Simulation summary

Calculations on interstitial O at the coincidence interface of Al3Sc(111) with N-terminated WC-type TaN(0001) (one solute atom per 0.87 nm², matched at 1:4 surface cells, rotated by 0°, TaN strained by -1.6% and -1.6%) with RPBE (remark: the same calculation in r2SCAN missed its lab check; an idealized interface, with no sites tried inside the TaN; the fracture surfaces are metastable; the conductor would break within itself first) yield a Rice-Wang change in work of separation per solute atom, solute on the TaN fracture surface (negative if embrittling) of 0.44 eV.
Calculations on Mo at the (10-12)[1-210] symmetric tilt grain boundary in hcp Ru (one solute atom per 0.69 nm²) with r²SCAN (remark: only its sign was checked against measurements) yield a ΔW_sep per solute atom (Rice-Wang), as-cleaved solute site, negative for embrittlement of 0.09 eV and a solute-induced change in work of separation, without solute migration to a more stable surface site of 0.02 J/m2.
Calculations on Sn-doped Σ9 (221)[1-10] symmetric tilt grain boundary in bcc Mo (one solute atom per 0.89 nm²) with r²SCAN (remark: only its sign was checked against measurements) yield a Rice-Wang strengthening energy per solute atom (positive = strengthening, negative = embrittling), solute in its most stable site on either fracture surface of -1.69 eV and a change in ideal work of separation per area, solute in its most stable free-surface site on either side of -0.30 J/m2.
Calculations on Cu segregant at the Σ11 (113)[1-10] STGB in fcc Ir (one solute atom per 0.86 nm²) with RPBE (remark: only its sign in r2SCAN was checked against measurements) yield a ΔW_sep per solute atom (Rice-Wang), as-cleaved solute site, negative for embrittlement of -0.56 eV.
Calculations on interstitial N at the Σ3 (112)[1-10] symmetric tilt grain boundary in CsCl-type RhAl (one solute atom per 0.87 nm²) with PBEsol (remark: not checked against measurements) yield a Rice-Wang strengthening energy per solute atom (positive = strengthening, negative = embrittling), solute in its most stable site on either fracture surface of -0.56 eV.
Calculations on Ru at the coincidence interface of Cu(111) with Ti-terminated TiN(111) (one solute atom per 0.66 nm², matched at 4:3 surface cells, rotated by 30°, TiN strained by -2.4% and -2.4%) with PBEsol (remark: the same calculation in r2SCAN missed its lab check; an idealized interface, with no sites tried inside the TiN; the conductor would break within itself first) yield an effect of solute on work of separation, per solute atom, Rice-Wang (positive = cohesion-enhancing, negative = embrittling), Cu-side fracture surface carrying the solute of 1.07 eV.
Calculations on Si_Ni at the NiAl(110)/α-quartz SiO2(0001) coincidence interface with O-terminated SiO2 (one solute atom per 1.74 nm², matched at 15:8 surface cells, rotated by 30°, SiO2 strained by 2.9% and 0.8%) with r²SCAN (remark: this method missed its lab check; an idealized interface, with no sites tried inside the SiO2; the partner has distorted; the conductor would break within itself first; the fracture surfaces are metastable; the bare oxygen-rich face may have a lower form) yield a Rice-Wang change in work of separation per solute atom, solute on the NiAl fracture surface (negative if embrittling) of -0.06 eV and a ΔW_sep (solute on the NiAl fracture surface) of -0.01 J/m2.
Calculations on titanium atom in place of scandium at the Σ5 [001](310) symmetric tilt grain boundary in L12 Al3Sc (one solute atom per 1.06 nm²) with PBEsol (remark: not checked against measurements) yield a Rice-Wang strengthening energy per solute atom (positive = strengthening, negative = embrittling), solute in its most stable site on either fracture surface of 0.11 eV.
With r²SCAN, we obtain for Al at the Σ5 (310)[001] symmetric tilt grain boundary in fcc Cu (one solute atom per 0.81 nm²) (remark: only its sign was checked against measurements) a ΔW_sep per solute atom (Rice-Wang), as-cleaved solute site, negative for embrittlement of 0.16 eV and a solute-induced change in work of separation, without solute migration to a more stable surface site of 0.03 J/m2.
With PBEsol, we obtain for H at the coincidence interface between Ru(0001) and β-Si3N4(0001) (one solute atom per 1.58 nm², matched at 25:3 surface cells, rotated by 30°, Si3N4 strained by 2.6% and 2.6%) (remark: the same calculation in r2SCAN missed its lab check; an idealized interface, with no sites tried inside the Si3N4; includes a transfer of charge that parted faces wouldn't have) a Rice-Wang change in work of separation per solute atom, solute on the Si3N4 fracture surface (negative if embrittling) of -0.45 eV.
Calculations on fluorine interstitial solute in the (112)[1-10] symmetric tilt grain boundary of the θ-CuAl2 phase (one solute atom per 0.83 nm²) with r²SCAN (remark: not checked against measurements; the fracture surfaces are metastable) yield a Rice-Wang strengthening energy per solute atom (positive = strengthening, negative = embrittling), solute in its most stable site on either fracture surface of -1.33 eV, a change in ideal work of separation per area, solute in its most stable free-surface site on either side of -0.26 J/m2 and a free-surface segregation energy ΔE_seg^FS in CuAl2, relative to the solute on an interstitial bulk site, for the most stable site on either fracture surface (negative = segregation favored) of -1.71 eV.
Calculations on Cl substituting for Ti at the coincidence interface of C54 TiSi2(001) with Ru(0001) (one solute atom per 0.79 nm², matched at 1:3 surface cells, rotated by 29.9°, Ru strained by 2% and 1.4%, with a the shortest axis and c the longest) with PBEsol (remark: the same calculation in r2SCAN missed its lab check; an idealized interface, with no sites tried inside the Ru; the conductor would break within itself first) yield an effect of solute on work of separation, per solute atom, Rice-Wang (positive = cohesion-enhancing, negative = embrittling), Ru-side fracture surface carrying the solute of -4.97 eV.
Calculations on Mo at the coincidence interface of Ru(0001) with Ti-terminated TiN(111) (one solute atom per 1.01 nm², matched at 16:13 surface cells, rotated by 13.9°, TiN strained by 0.3% and 0.3%) with RPBE (remark: the same calculation in r2SCAN missed its lab check; an idealized interface, with no sites tried inside the TiN; the conductor would break within itself first) yield an effect of solute on work of separation, per solute atom, Rice-Wang (positive = cohesion-enhancing, negative = embrittling), Ru-side fracture surface carrying the solute of -0.28 eV.
Calculations on Si at the Ir/TiN coincidence phase boundary with (111) planes facing each other and Ti-terminated TiN (one solute atom per 1.02 nm², matched at 16:13 surface cells, rotated by 13.9°, TiN strained by 0.8% and 0.8%) with RPBE (remark: the same calculation in r2SCAN missed its lab check; an idealized interface, with no sites tried inside the TiN; the conductor would break within itself first) yield a Rice-Wang change in work of separation per solute atom, solute on the TiN fracture surface (negative if embrittling) of 0.01 eV.
Calculations on interstitial F at the (101) twin boundary in C54 TiSi2 (one solute atom per 0.80 nm², with a the shortest axis and c the longest) with RPBE (remark: not checked against measurements) yield a ΔW_sep per solute atom (Rice-Wang), as-cleaved solute site, negative for embrittlement of -4.10 eV.
Calculations on Si at the Ru(0001)/N-terminated wurtzite AlN(000-1) coincidence interface (one solute atom per 0.76 nm², matched at 4:3 surface cells, rotated by 30°, AlN strained by 0.5% and 0.5%) with r²SCAN (remark: this method missed its lab check; an idealized interface, with no sites tried inside the AlN; includes a transfer of charge that parted faces wouldn't have) yield a Rice-Wang change in work of separation per solute atom, solute on the AlN fracture surface (negative if embrittling) of -1.92 eV and a ΔW_sep (solute on the AlN fracture surface) of -0.40 J/m2.
Calculations on interstitial H at the coincidence interface of IrAl(110) with Ta-terminated WC-type TaN(0001) (one solute atom per 1.14 nm², matched at 9:16 surface cells, rotated by 5.9°, TaN strained by -0.4% and -4.2%) with r²SCAN (remark: this method missed its lab check; an idealized interface, with no sites tried inside the TaN; the host has moments that may be an artifact; the conductor would break within itself first) yield a Rice-Wang change in work of separation per solute atom, solute on the IrAl fracture surface (negative if embrittling) of -0.81 eV and a ΔW_sep (solute on the IrAl fracture surface) of -0.11 J/m2.
With r²SCAN, we obtain for interstitial fluorine at the (112)/[1-10] symmetric tilt boundary in WSi2 (C11b structure) (one solute atom per 0.82 nm²) (remark: not checked against measurements) a Rice-Wang strengthening energy per solute atom (positive = strengthening, negative = embrittling), solute in its most stable site on either fracture surface of -3.24 eV, a change in ideal work of separation per area, solute in its most stable free-surface site on either side of -0.63 J/m2 and a free-surface segregation energy ΔE_seg^FS in WSi2, relative to the solute on an interstitial bulk site, for the most stable site on either fracture surface (negative = segregation favored) of -6.63 eV.
Calculations on Si incorporated on an interfacial Al lattice site in a commensurate NiAl(110)/Ru(0001) heterostructure (one solute atom per 0.93 nm², matched at 8:15 surface cells, rotated by 30°, Ru strained by -0.2% and -2.2%) with RPBE (remark: the same calculation in r2SCAN missed its lab check; an idealized interface, with no sites tried inside the Ru; the conductor would break within itself first) yield an effect of solute on work of separation, per solute atom, Rice-Wang (positive = cohesion-enhancing, negative = embrittling), Ru-side fracture surface carrying the solute of 1.17 eV.
Calculations on B at the coincidence boundary between W (001) and TiN (001) (one solute atom per 0.80 nm², matched at 8:9 surface cells, rotated by 45°, TiN strained by -0.2% and -0.2%) with PBEsol (remark: the same calculation in r2SCAN missed its lab check; an idealized interface, with no sites tried inside the TiN) yield a Rice-Wang change in work of separation per solute atom, solute on the TiN fracture surface (negative if embrittling) of 3.72 eV.
With PBEsol, we obtain for Cu replacing Co at the Σ11 (113)[1-10] STGB in fluorite-structure CoSi2 (one solute atom per 0.94 nm²) (remark: not checked against measurements; the fracture surfaces are metastable) a Rice-Wang strengthening energy per solute atom (positive = strengthening, negative = embrittling), solute in its most stable site on either fracture surface of -0.99 eV.
With PBEsol, we obtain for NiAl (CsCl prototype), Σ5 (310)[001] symmetric tilt GB, Mg on Al site (one solute atom per 0.78 nm²) (remark: not checked against measurements) a Rice-Wang strengthening energy per solute atom (positive = strengthening, negative = embrittling), solute in its most stable site on either fracture surface of -0.65 eV.
Calculations on MnP-type NiSi with Al substituted on Ni sites at the (110) twin boundary (one solute atom per 0.68 nm²) with PBEsol (remark: not checked against measurements; the fracture surfaces are metastable; a lower, rearranged form isn't counted) yield a Rice-Wang strengthening energy per solute atom (positive = strengthening, negative = embrittling), solute in its most stable site on either fracture surface of -1.77 eV.
With PBEsol, we obtain for F at the coincidence interface of Mo(110) with Ta-terminated WC-type TaN(0001) (one solute atom per 1.05 nm², matched at 15:14 surface cells, rotated by 0.4°, TaN strained by 1.4% and -0.7%) (remark: the same calculation in r2SCAN missed its lab check; an idealized interface, with no sites tried inside the TaN) a Rice-Wang change in work of separation per solute atom, solute on the TaN fracture surface (negative if embrittling) of -4.51 eV.
With RPBE, we obtain for an interstitial C atom at the Σ5 (310)[001] symmetric tilt boundary of fluorite-structured NiSi2 (one solute atom per 0.92 nm²) (remark: not checked against measurements; the fracture surfaces are metastable; the cut leaves faces that lie above the crystal's plain ones) a Rice-Wang strengthening energy per solute atom (positive = strengthening, negative = embrittling), solute in its most stable site on either fracture surface of -0.11 eV.
With PBEsol, we obtain for interstitial C at the coincidence interface of tetragonal WSi2(110) with N-terminated TiN(111) (one solute atom per 0.71 nm², matched at 4:9 surface cells, rotated by 0.2°, TiN strained by 1.2% and 0.4%) (remark: the same calculation in r2SCAN missed its lab check; an idealized interface, with no sites tried inside the TiN) a Rice-Wang change in work of separation per solute atom, solute on the TiN fracture surface (negative if embrittling) of -0.67 eV.
Calculations on the P_Si substitutional defect at the (103) symmetric [010]-tilt grain boundary in C11b MoSi2 (one solute atom per 0.99 nm²) with RPBE (remark: not checked against measurements) yield a ΔW_sep per solute atom (Rice-Wang), as-cleaved solute site, negative for embrittlement of -0.71 eV.
With RPBE, we obtain for interstitial O at the RuAl(110)/N-terminated TiN(111) interface (one solute atom per 1.64 nm², matched at 13:21 surface cells, rotated by 11.3°, TiN strained by 1.7% and -1.2%) (remark: the same calculation in r2SCAN missed its lab check; an idealized interface, with no sites tried inside the TiN) a Rice-Wang change in work of separation per solute atom, solute on the TiN fracture surface (negative if embrittling) of 0.03 eV.
With r²SCAN, we obtain for interstitial C at the Σ9 (221)[1-10] symmetric tilt grain boundary in CsCl-type RuAl (one solute atom per 0.80 nm²) (remark: not checked against measurements) a Rice-Wang strengthening energy per solute atom (positive = strengthening, negative = embrittling), solute in its most stable site on either fracture surface of -0.40 eV, a change in ideal work of separation per area, solute in its most stable free-surface site on either side of -0.08 J/m2 and a free-surface segregation energy ΔE_seg^FS in RuAl, relative to the solute on an interstitial bulk site, for the most stable site on either fracture surface (negative = segregation favored) of -1.37 eV.
With RPBE, we obtain for bismuth at the coincidence-lattice interface of copper (111) with the nitrogen-terminated (0001) face of WC-type TaN (one solute atom per 0.66 nm², matched at 4:3 surface cells, rotated by 30°, TaN strained by -0.6% and -0.6%) (remark: the same calculation in r2SCAN missed its lab check; an idealized interface, with no sites tried inside the TaN; the fracture surfaces are metastable) an effect of solute on work of separation, per solute atom, Rice-Wang (positive = cohesion-enhancing, negative = embrittling), Cu-side fracture surface carrying the solute of -2.21 eV.
Calculations on Cl solute at the Σ3 (112)[1-10] STGB in fcc Rh (one solute atom per 0.71 nm²) with PBEsol (remark: only its sign in r2SCAN was checked against measurements) yield a ΔW_sep per solute atom (Rice-Wang), as-cleaved solute site, negative for embrittlement of -2.30 eV.
Calculations on Zn at the coincidence-lattice interface between Cu(111) and Si-terminated 3C-SiC(111) (one solute atom per 0.72 nm², matched at 13:9 surface cells, rotated by 13.9°, SiC strained by -1.4% and -1.4%) with RPBE (remark: the same calculation in r2SCAN missed its lab check; an idealized interface, with no sites tried inside the SiC; the conductor would break within itself first; includes a transfer of charge that parted faces wouldn't have) yield a Rice-Wang change in work of separation per solute atom, solute on the SiC fracture surface (negative if embrittling) of -0.80 eV.